First-principles data

With MACE-MPA-0 (machine-learned potential), we obtain for ZnCdCs4Ge2 [C2/m] (remark: without LO-TO splitting) a highest Γ-point phonon frequency of 211 cm^-1.
Calculations on AlNaSiTe4 [I-4] with SevenNet-l3i5 (machine-learned potential) (remark: without LO-TO splitting) yield a highest Γ-point phonon frequency of 379 cm^-1.
With PET-OMat-S (machine-learned potential), we obtain for ZnMnSrP [P4/nmm] (remark: without LO-TO splitting) a highest Γ-point phonon frequency of 384 cm^-1.
With PET-OMat-S (machine-learned potential), we obtain for Sn2CuAg2Ni [Immm] (remark: without LO-TO splitting) a highest Γ-point phonon frequency of 182 cm^-1.
Calculations on Ni5IrGe3 [Amm2] with MACE-MPA-0 (machine-learned potential) (remark: without LO-TO splitting) yield a highest Γ-point phonon frequency of 286 cm^-1.
Calculations on CuGaCl4 [I-4] with PET-MAD-S 1.6 (machine-learned potential) (remark: without LO-TO splitting) yield a highest Γ-point phonon frequency of 354 cm^-1.
Calculations on CuCa2F8 [C2/m] with SevenNet-l3i5 (machine-learned potential) (remark: without LO-TO splitting) yield a highest Γ-point phonon frequency of 570 cm^-1.
With DFT-r2SCAN, we obtain for Cu5Sc [F-43m] (remark: without LO-TO splitting) a highest Γ-point phonon frequency of 351 cm^-1.
With rVV10, we obtain for GaFe4V3 [Pmmm] (remark: without LO-TO splitting) a highest Γ-point phonon frequency of 312 cm^-1.
With MACE-MPA-0 (machine-learned potential), we obtain for Al4N2AsSb [P3m1] (remark: without LO-TO splitting) a highest Γ-point phonon frequency of 613 cm^-1.
Calculations on BAl4As4Sb [I-4m2] with PET-OMat-S (machine-learned potential) (remark: without LO-TO splitting) yield a highest Γ-point phonon frequency of 540 cm^-1.
With DFT-PBEsol, we obtain for Al4MgY [F-43m] (remark: without LO-TO splitting) a highest Γ-point phonon frequency of 407 cm^-1.